amorphous CaMgSi2O6, reaction Ca-O + H2 → Ca-H + H-O of one molecule with one Ca-O bond, at one 2.45 Å bond picked for a low product, with the attacked Ca bonded to 5 O, and the leaving O to 1 Si, 1 Mg and 1 Ca at angles of 98° and 137° to the bond
functional: r²SCAN+rVV10
remark: not checked against measurements; a learned potential made the glass; other bonds change too; the search is unsure in glasses with a metal
energy of the pre-reaction complex relative to the gas-phase molecule and the bare glass: 0.18 eV

a-HfSiO4, reaction Si-O + HBr → Si-Br + H-O of one molecule with one Si-O bond, for one 1.61 Å Si–O bond chosen for a low-energy transition state, attacked Si bonded to 4 O, leaving O bonded to 1 Si and 1 Hf with a bond angle of 109°
functional: r²SCAN on r²SCAN+rVV10 geometries
remark: not checked against measurements; a learned potential made the glass; other bonds change too; the search is unsure in glasses with a metal; the molecule is no longer intact at the start
energy of the pre-reaction complex relative to the gas-phase molecule and the bare glass: 0.12 eV

B-doped silica glass with B/Si = 4/15 (simulated as Si30B8O72), reaction B-O + HCl → B-Cl + H-O of one molecule with one B-O bond, for one 1.36 Å bond taken as typical, with O (linking 1 B and 1 Si at 149°) displaced from the attacked B (3-fold coordinated by O)
functional: rev-vdW-DF2 on r²SCAN+rVV10 geometries
remark: not checked against measurements; the glass is a bond-switching model
energy of the pre-reaction complex relative to the gas-phase molecule and the bare glass: -0.21 eV

a-HfAl2O5, reaction Hf-O + H2 → Hf-H + H-O of one molecule with one Hf-O bond, for one 2.11 Å bond chosen as representative, with 8 O around the Hf under attack and 2 Al plus 1 Hf around the leaving O, at 106° and 113° to the bond
functional: PBE0-D3(BJ) on r²SCAN+rVV10 geometries
remark: not checked against measurements; a learned potential made the glass; other bonds change too; the search is unsure in glasses with a metal
energy of the pre-reaction complex relative to the gas-phase molecule and the bare glass: 1.22 eV

amorphous Si4O5N2, reaction Si-N + HBr → Si-Br + H-N of one molecule with one Si-N bond, at one 1.73 Å bond picked as typical, with the attacked Si bonded to 2 O and 2 N, and the leaving N to 3 Si at angles of 107° and 129° to the bond
functional: PBE0-D3(BJ) on r²SCAN+rVV10 geometries
remark: not checked against measurements; a learned potential made the glass
energy of the pre-reaction complex relative to the gas-phase molecule and the bare glass: -0.46 eV

amorphous SiOCN containing 11 atomic percent hydrogen (modeled as Si40O40N18C10H14), reaction Si-N + HBr → Si-Br + H-N of one molecule with one Si-N bond, for one typical Si–N bond of length 1.73 Å, Si bound to 3 O and 1 N, departing N bound to 3 Si, Si–N–Si angles of 115° and 122° to this bond
functional: rev-vdW-DF2 on r²SCAN+rVV10 geometries
remark: not checked against measurements; the glass is a bond-switching model
energy of the pre-reaction complex relative to the gas-phase molecule and the bare glass: -0.44 eV

a-GeO2, reaction Ge-O + HCl → Ge-Cl + H-O of one molecule with one Ge-O bond, one typical bond, r = 1.74 Å, θ(Ge–O–Ge) = 126°, nearest neighbors of attacked Ge: 4 O, of leaving O: 2 Ge
functional: r²SCAN on r²SCAN+rVV10 geometries
remark: not checked against measurements; a learned potential made the glass
energy of the pre-reaction complex relative to the gas-phase molecule and the bare glass: 0.08 eV

non-crystalline SiC hydrogenated to 42 at.% H (cell formula Si40C44H60), reaction Si-H + CH3OH → Si-OCH3 + H2 of one molecule with one Si-H bond, one 1.49 Å bond chosen for a low-energy saddle point, first coordination shell 1 H + 3 C around the attacked Si and 1 Si around the leaving H
functional: r²SCAN on r²SCAN+rVV10 geometries
remark: not checked against measurements; the glass is a bond-switching model
energy of the pre-reaction complex relative to the gas-phase molecule and the bare glass: -0.05 eV

amorphous Ga2O3, reaction Ga-O + NH3 → Ga-NH2 + H-O of one molecule with one Ga-O bond, at one 1.79 Å bond picked for a low transition state and for a low product, with the attacked Ga bonded to 4 O, and the leaving O to 2 Ga at an angle of 103° to the bond
functional: rev-vdW-DF2 on r²SCAN+rVV10 geometries
remark: not checked against measurements; a learned potential made the glass; other bonds change too; the search is unsure in glasses with a metal; includes a lasting rearrangement of the glass
energy of the pre-reaction complex relative to the gas-phase molecule and the bare glass: -1.06 eV

silicon-rich amorphous SiN:H containing 13 at.% hydrogen (modeled as Si52N56H16), reaction Si-Si + H2 → Si-H + H-Si of one molecule with one Si-Si bond, at one 2.6 Å bond selected for low transition-state energy, attacked Si coordinated by 2 N and 2 Si, leaving Si by 1 N and 3 Si, its other bonds at 109°, 112° and 126° to the breaking bond
functional: r²SCAN on r²SCAN+rVV10 geometries
remark: not checked against measurements; the glass is a bond-switching model
energy of the pre-reaction complex relative to the gas-phase molecule and the bare glass: -0.01 eV

phosphorus-doped oxide (PSG) with 1 P per 8 Si (Si32P4O74 cell), reaction Si-O + CH3OH → Si-OCH3 + H-O of one molecule with one Si-O bond, one typical bond, r = 1.62 Å, θ(Si–O–Si) = 131°, nearest neighbors of attacked Si: 4 O, of leaving O: 2 Si
functional: PBE0-D3(BJ) on r²SCAN+rVV10 geometries
remark: not checked against measurements; the glass is a bond-switching model
energy of the pre-reaction complex relative to the gas-phase molecule and the bare glass: -0.21 eV

amorphous SiO2 of ordinary density, built by bond switching, reaction Si-O + HBr → Si-Br + H-O of one molecule with one Si-O bond, at one 1.62 Å bond picked for a low transition state, with the attacked Si bonded to 4 O, and the leaving O to 2 Si at an angle of 122° to the bond
functional: PBE0-D3(BJ) on r²SCAN+rVV10 geometries
remark: not checked against measurements; the glass is a bond-switching model
energy of the pre-reaction complex relative to the gas-phase molecule and the bare glass: 0.14 eV

a-C:H (36 at.% H, C96H54), reaction C=C + HBr → C(Br)-CH of one molecule with one C=C bond, at one 1.34 Å bond picked as typical, with the attacked C bonded to 1 H and 2 C, and the double bond's other C to 3 C at angles of 114° and 123° to the bond
functional: r²SCAN on r²SCAN+rVV10 geometries
remark: not checked against measurements; the glass is a bond-switching model; other bonds change too; the molecule is no longer intact at the start
energy of the pre-reaction complex relative to the gas-phase molecule and the bare glass: 0.53 eV

a-Y2Si2O7, reaction Si-O + NH3 → Si-NH2 + H-O of one molecule with one Si-O bond, at a 1.64 Å scissile bond chosen as representative, where the attacked silicon has 4 O ligands and the leaving oxygen binds 2 Si and 1 Y at 101° and 121° to the bond
functional: PBE0-D3(BJ) on r²SCAN+rVV10 geometries
remark: not checked against measurements; a learned potential made the glass; other bonds change too; the search is unsure in glasses with a metal; includes a lasting rearrangement of the glass
energy of the pre-reaction complex relative to the gas-phase molecule and the bare glass: 2.00 eV

a-InGaZnO4, reaction In-O + NH3 → In-NH2 + H-O of one molecule with one In-O bond, one scissile bond of 2.09 Å picked for a low-energy TS, attacked In centre bearing 5 O, departing O bearing 1 Zn and 2 In at 93° and 132° to the scissile bond
functional: r²SCAN+rVV10
remark: not checked against measurements; a learned potential made the glass; other bonds change too; the search is unsure in glasses with a metal; includes a lasting rearrangement of the glass
energy of the pre-reaction complex relative to the gas-phase molecule and the bare glass: -0.02 eV

silicon (amorphous, hydrogenated, 10 at.% H, cell formula H12Si108), reaction Si-H + HBr → Si-Br + H2 of one molecule with one Si-H bond, one 1.5-Å bond chosen because its product lies low, the Si under attack bonded to 1 H and 3 Si, the departing H to 1 Si
functional: rev-vdW-DF2 on r²SCAN+rVV10 geometries
remark: not checked against measurements; a learned potential made the glass; some cells of the glass have a lower form
energy of the pre-reaction complex relative to the gas-phase molecule and the bare glass: 0.22 eV

a-GeSe2, reaction Ge-Se + H2S → Ge-SH + H-Se of one molecule with one Ge-Se bond, at one 2.39 Å bond picked as typical, with the attacked Ge bonded to 4 Se, and the leaving Se to 1 Se and 1 Ge at an angle of 102° to the bond
functional: r²SCAN on r²SCAN+rVV10 geometries
remark: not checked against measurements; a learned potential made the glass; includes a lasting rearrangement of the glass
energy of the pre-reaction complex relative to the gas-phase molecule and the bare glass: 1.07 eV

carbon-doped oxide (SiCOH) with one CH3 for every three Si (amorphous Si30C10O55H30 model), reaction Si-O + CH3OH → Si-OCH3 + H-O of one molecule with one Si-O bond, one typical bond, r = 1.62 Å, θ(Si–O–Si) = 136°, nearest neighbors of attacked Si: 4 O, of leaving O: 2 Si
functional: r²SCAN on r²SCAN+rVV10 geometries
remark: not checked against measurements; the glass is a bond-switching model
energy of the pre-reaction complex relative to the gas-phase molecule and the bare glass: 0.29 eV

amorphous La2Si2O7, reaction La-O + NH3 → La-NH2 + H-O of one molecule with one La-O bond, at one 2.68 Å bond picked as typical, with the attacked La bonded to 7 O, and the leaving O to 1 Si and 3 La at angles of 88°, 102° and 105° to the bond
functional: r²SCAN on r²SCAN+rVV10 geometries
remark: not checked against measurements; a learned potential made the glass; other bonds change too; the search is unsure in glasses with a metal; includes a lasting rearrangement of the glass
energy of the pre-reaction complex relative to the gas-phase molecule and the bare glass: 1.22 eV